Crystal & Symmetry & System & observed & Method & Remark & Result \\
\hline
NbW$_2$S$_4$ & C2/m & - & - & r2SCAN & - & ρ$_{calc}$ 8.391 g/cm3; average nearest-neighbor distance 2.441 angstrom; lattice constant a 13.41 angstrom; b-axis lattice constant 3.150 angstrom; cell length c 5.994 angstrom; conventional unit cell angle β 113.1 degrees \\
GaAl4N5 & R3m & - & - & r2SCAN & - & ρ$_{calc}$ 3.873 g/cm3; average nearest-neighbor distance 1.894 angstrom; lattice constant a 3.108 angstrom; cell length c 38.08 angstrom; avg. NN distance at the N site (4 neighbors) 1.904 angstrom \\
Ca$_2$CuGa & Fm$\bar{3}$m & - & - & r2SCAN & - & ρ$_{calc}$ 3.813 g/cm3; average nearest-neighbor distance 3.114 angstrom; lattice constant a 7.191 angstrom; avg. NN distance at the Cu site (8 neighbors) 3.114 angstrom \\
Y$_3$Sc$_3$AuSi$_2$ & P$\bar{6}$2m & - & - & PBEsol & - & ρ$_{calc}$ 5.404 g/cm3; average nearest-neighbor distance 2.882 angstrom; lattice constant a 7.429 angstrom; cell length c 4.209 angstrom; avg. NN distance at the Au site (9 neighbors) 2.907 angstrom \\
Cd$_3$Sn$_2$Se$_4$Te & R3m & - & - & r2SCAN & - & ρ$_{calc}$ 6.588 g/cm3; average nearest-neighbor distance 2.926 angstrom; lattice constant a 4.182 angstrom; cell length c 50.82 angstrom; avg. NN distance at the Cd site (6 neighbors) 2.924 angstrom \\
CsAuS & Cmcm & - & - & PBEsol & - & ρ$_{calc}$ 6.187 g/cm3; average nearest-neighbor distance 2.707 angstrom; lattice constant a 6.930 angstrom; b-axis lattice constant 8.441 angstrom; cell length c 6.642 angstrom; avg. NN distance at the Cs site (13 neighbors) 3.770 angstrom \\
TiSnS$_3$Se & C2/m & - & - & r2SCAN & - & ρ$_{calc}$ 4.166 g/cm3; average nearest-neighbor distance 2.495 angstrom; lattice constant a 12.67 angstrom; b-axis lattice constant 7.093 angstrom; cell length c 7.373 angstrom; conventional unit cell angle β 124.7 degrees \\
InGeSb & R$\bar{3}$m & - & - & r2SCAN & - & ρ$_{calc}$ 5.494 g/cm3; average nearest-neighbor distance 2.693 angstrom; lattice constant a 4.413 angstrom; cell length c 33.24 angstrom; avg. NN distance at the In site (4 neighbors) 2.798 angstrom \\
Sr2CaSb2 & Cmc21 & - & - & r2SCAN & - & ρ$_{calc}$ 4.027 g/cm3; average nearest-neighbor distance 3.179 angstrom; lattice constant a 4.943 angstrom; b-axis lattice constant 18.62 angstrom; cell length c 8.225 angstrom; avg. NN distance at the Ca site (4 neighbors) 3.087 angstrom \\
ordered Mg$_{0.25}$Cd$_{0.5}$Zn$_{0.25}$ & Fm$\bar{3}$m & - & - & PBEsol & - & ρ$_{calc}$ 6.850 g/cm3; average nearest-neighbor distance 2.915 angstrom; lattice constant a 6.731 angstrom; avg. NN distance at the Cd site (8 neighbors) 2.915 angstrom \\
AuNa$_3$ & I4/mmm & - & - & PBEsol & - & ρ$_{calc}$ 4.656 g/cm3; average nearest-neighbor distance 3.135 angstrom; mean Na–neighbor distance (12 nearest neighbors) 3.291 angstrom \\
Sb2Te2Se & P21/m & - & - & r2SCAN & - & ρ$_{calc}$ 5.929 g/cm3; average nearest-neighbor distance 2.809 angstrom; lattice constant a 6.521 angstrom; b-axis lattice constant 4.219 angstrom; cell length c 11.94 angstrom; conventional unit cell angle β 100.0 degrees \\
H$_6$S$_2$IBr & R3m & - & - & HSE06+D3 & - & ρ$_{calc}$ 2.629 g/cm3; average nearest-neighbor distance 1.578 angstrom; lattice constant a 5.595 angstrom; mean Br–neighbor distance (3 nearest neighbors) 2.278 angstrom; mean I–neighbor distance (3 nearest neighbors) 2.433 angstrom \\
MgHfIr2 & Fm-3m & - & - & r2SCAN & - & ρ$_{calc}$ 15.26 g/cm3; average nearest-neighbor distance 2.748 angstrom; lattice constant a 6.347 angstrom; avg. NN distance at the Ir site (8 neighbors) 2.748 angstrom \\
ordered MgS$_{0.8}$Te$_{0.2}$ & I$\bar{4}$m2 & - & - & r2SCAN & - & ρ$_{calc}$ 2.546 g/cm3; average nearest-neighbor distance 2.497 angstrom; lattice constant a 4.140 angstrom; cell length c 28.72 angstrom; avg. NN distance at the Mg site (4 neighbors) 2.523 angstrom \\
ordered VI$_{0.75}$Br$_{1.25}$ & Cm & - & - & r²SCAN+D3(BJ) & not the ground state & ρ$_{calc}$ 4.793 g/cm3; average nearest-neighbor distance 2.691 angstrom; lattice constant a 13.49 angstrom; b-axis lattice constant 7.826 angstrom; cell length c 6.466 angstrom; conventional unit cell angle β 92.41 degrees \\
AuC2N3 & Cmcm & - & - & HSE06+D3 & - & ρ$_{calc}$ 4.787 g/cm3; average nearest-neighbor distance 1.312 angstrom; lattice constant a 3.552 angstrom; b-axis lattice constant 6.179 angstrom; cell length c 16.63 angstrom; avg. NN distance at the Au site (2 neighbors) 1.954 angstrom \\
ScTiMn$_4$ & F$\bar{4}$3m & - & - & PBEsol & - & ρ$_{calc}$ 6.761 g/cm3; average nearest-neighbor distance 2.518 angstrom; lattice constant a 6.747 angstrom; avg. NN distance at the Sc site (16 neighbors) 2.829 angstrom \\
Y$_3$AsS$_2$ & P$\bar{3}$m1 & - & - & r2SCAN & - & ρ$_{calc}$ 5.036 g/cm3; average nearest-neighbor distance 2.806 angstrom; lattice constant a 3.992 angstrom; cell length c 9.694 angstrom; avg. NN distance at the Y site (6 neighbors) 2.815 angstrom \\
TiWCAs & P-6m2 & - & - & r2SCAN & - & ρ$_{calc}$ 10.04 g/cm3; average nearest-neighbor distance 2.271 angstrom; lattice constant a 3.213 angstrom; cell length c 11.79 angstrom; avg. NN distance at the W site (3 neighbors) 2.150 angstrom \\
fcc Ir & Fm-3m & +1.6% uniaxial strain along [110] & unstrained Ir (Fm-3m): density 22.5 g/cm³ (given as specific gravity) & r2SCAN & - & ρ$_{calc}$ 22.28 g/cm3; average nearest-neighbor distance 2.715 angstrom; distance from iridium to the closest atom in its first coordination shell 2.715 angstrom; d$_{max}$ from Ir to its first coordination shell 2.762 angstrom; ⟨ε$_⊥$⟩ -0.365 % \\
Mg2Ge2As3P & C2 & - & - & r2SCAN & - & ρ$_{calc}$ 3.899 g/cm3; average nearest-neighbor distance 2.427 angstrom; lattice constant a 12.42 angstrom; b-axis lattice constant 5.927 angstrom; cell length c 5.885 angstrom; conventional unit cell angle β 117.8 degrees \\
MoNi$_3$ & Pm$\bar{3}$n & - & - & r2SCAN & - & ρ$_{calc}$ 9.612 g/cm3; average nearest-neighbor distance 2.340 angstrom; lattice constant a 4.547 angstrom; closest interatomic contact involving molybdenum 2.542 angstrom \\
Na2LaBiTeS3 & Pm & - & - & r2SCAN & - & ρ$_{calc}$ 4.753 g/cm3; average nearest-neighbor distance 2.878 angstrom; lattice constant a 7.346 angstrom; b-axis lattice constant 4.238 angstrom; cell length c 7.407 angstrom; conventional unit cell angle β 110.6 degrees \\